Computed values

TaNbC2 (space group P4/mmm) by DFT (LDA) (remark: doubtful) → average vF 8.436 10⁵ m/s